1. CCCHCO/Mo(110) adsorption system: optB88-vdW//rev-vdW-DF2 (remark: the same calculation in rev-vdW-DF2 missed its lab check) formation energy w.r.t. CH$_{4}$(g) + H$_{2}$O(g) + H$_{2}$(g) 3.46 eV
2. atomic N on F-precovered Ru(0001) (11.8 F/nm²), 1.02 nm² cell: RPBE//rev-vdW-DF2 (remark: the same calculation in rev-vdW-DF2 missed its lab check on clean surfaces) E$_{f}$ (vs. NH$_{3}$(g), H$_{2}$(g)) 1.05 eV, E$_{ads}$ − E$_{ads}$(clean surface), positive if weaker 0.99 eV
3. O_i in amorphous InGaZnO$_{4}$ with a low mass density of 4.75 g/cm³, at a site where it rests at charge 0 as a peroxide ion, with O bonded to Zn at 1.95 Å, In at 2.15 Å, and O bonded to Zn at 2.12 Å, In at 2.29 Å, In at 2.31 Å, Fermi level at the conduction band minimum, against ½O2: HISS (remark: a learned potential made the glass; not checked against measurements, and a related check on crystals missed; one site in one model) formation energy in charge state 0 1.03 eV, formation energy in charge state -2 -1.67 eV